## ordered CaSe0.5S0.5 [P4/mmm]
PET-MAD-S 1.6+D3(BJ) (machine-learned potential) results
Debye characteristic temperature from elastic data: 394.3 K

## CsRbS3 [Cmc2_1]
DFT-PBEsol results
Debye characteristic temperature from elastic data: 162.3 K

## W2Cr5 [C2/m]
DFT-PBEsol results
Debye characteristic temperature from elastic data: 477.2 K

## ordered Sn0.5Si0.5O2 [Cc]
SevenNet-l3i5 (machine-learned potential) results
Debye characteristic temperature from elastic data: 239.1 K

## AlPb3 [Pm-3m]
LAK results
Debye characteristic temperature from elastic data: 94.18 K

## BaSrTiSnO6 [Pmm2]
DFT (LDA) results
Debye characteristic temperature from elastic data: 555.8 K

## GaAl3PSb3 [Cm]
PET-MAD-S 1.6 (machine-learned potential) results
Debye characteristic temperature from elastic data: 301.8 K

## SnGe2O6 [C2]
DFT-PBE results
Debye characteristic temperature from elastic data: 263.6 K

## ordered Sc0.75In0.25N [Pm-3m]
DFT (LDA) results
Debye characteristic temperature from elastic data: 757.5 K

## ordered In0.8Ga0.2Sb [Imm2]
DFT-PBEsol results
Debye characteristic temperature from elastic data: 205.1 K

## BaSrHf2O6 [Cmmm]
SevenNet-0+D3(BJ) (machine-learned potential) results
Debye characteristic temperature from elastic data: 482.8 K

## InGaAlN3 [P3m1]
DFT-PBE results
Debye characteristic temperature from elastic data: 545.6 K